formula  case  functional  remark  result
amorphous InGaZnO4 of low density (4.75 g/cm³)  O atom (bonded to 1 In, 1 Ga and 1 Zn at 1.80 to 2.11 Å), defect-free, quenched sample 8  r2SCAN  such values missed their lab check; a learned potential made the glass  nuclear quadrupole coupling constant C_Q of ¹⁷O 4.03 MHz; asymmetry η_Q of the quadrupole coupling tensor 0.13
amorphous In-Ga-Zn oxide (In:Ga:Zn = 4:2:3)  O atom (bonded to 2 In and 1 Zn; 1.69 Å from the defect) at interstitial H (charge +1; as a hydroxyl; nearest metals Zn at 2.4 Å, In at 2.5 Å, Zn at 2.6 Å, In at 2.7 Å and Ga at 3.0 Å)  r2SCAN  such values missed their lab check; a learned potential made the glass; the sign means little, as η is near 1  nuclear quadrupole coupling constant C_Q of ¹⁷O -3.01 MHz; asymmetry η_Q of the quadrupole coupling tensor 0.97
amorphous In-Ga-Zn oxide (In:Ga:Zn = 1:1:2)  O atom (neighbours Zn at 2.03 Å (which has 3 O), In at 2.11 Å (4 O), In at 2.19 Å (6 O), In at 2.25 Å (6 O); 2.56 Å from the defect) at interstitial H (charge -1; as H on metal; nearest metals Zn at 1.7 Å, In at 2.0 Å, Zn at 2.5 Å, Ga at 3.1 Å and Zn at 3.1 Å)  HSE06 on r²SCAN geometries  such values missed their lab check; a learned potential made the glass; usually not the lowest form at this charge  nuclear quadrupole coupling constant C_Q of ¹⁷O 1.79 MHz; asymmetry η_Q of the quadrupole coupling tensor 0.62
amorphous In-Ga-Zn oxide (In:Ga:Zn = 3:1:2)  O atom (bonded to 1 In, 1 Ga and 1 Zn at 1.84 to 2.10 Å), defect-free, quenched sample 4  r²SCAN with semicore states  such values missed their lab check; a learned potential made the glass  nuclear quadrupole coupling constant C_Q of ¹⁷O 5.88 MHz
amorphous mixed oxide of indium, gallium and zinc in the atomic proportions 5:1:3  O atom (bonded to 3 In and 1 Zn; 3.47 Å from the defect) at interstitial H (charge -1; as H on metal; nearest metals In at 2.0 Å, In at 2.1 Å, In at 2.3 Å, Zn at 2.8 Å and Ga at 3.4 Å)  r2SCAN  such values missed their lab check; a learned potential made the glass; usually not the lowest form at this charge  nuclear quadrupole coupling constant C_Q of ¹⁷O 2.14 MHz; asymmetry η_Q of the quadrupole coupling tensor 0.77
amorphous mixed oxide of indium, gallium and zinc in the atomic proportions 1:2:1  O atom (bonded to 1 Ga and 2 Zn; 3.36 Å from the defect) at an O vacancy holding one H (charge +1; as H on metal; the missing O was bonded to 1 Ga and 3 Zn; nearest metals Zn at 1.7 Å, Zn at 1.9 Å, Zn at 2.1 Å, Ga at 2.7 Å and In at 3.5 Å)  HSE06 on r²SCAN geometries  such values missed their lab check; a learned potential made the glass  nuclear quadrupole coupling constant C_Q of ¹⁷O 3.47 MHz
amorphous In-Zn-O with In:Zn = 2:1  O atom (bonded to 3 In and 1 Zn; 2.18 Å from the defect) at interstitial H (charge -1; as a hydroxyl; nearest metals Zn at 2.6 Å, In at 2.7 Å, In at 2.8 Å, Zn at 2.9 Å and In at 3.1 Å)  LAK on r²SCAN geometries  such values missed their lab check; a learned potential made the glass; it may ionize in a larger cell; metals trap two of the electrons, and in HSE06 such forms are almost never as stable as charge +1  nuclear quadrupole coupling constant C_Q of ¹⁷O 3.63 MHz
amorphous In-Ga-O with In:Ga = 1:2  O atom (bonded to 1 In and 2 Ga at 1.86 to 2.17 Å), defect-free, quenched sample 1  r²SCAN with semicore states  such values missed their lab check; a learned potential made the glass  nuclear quadrupole coupling constant C_Q of ¹⁷O -4.45 MHz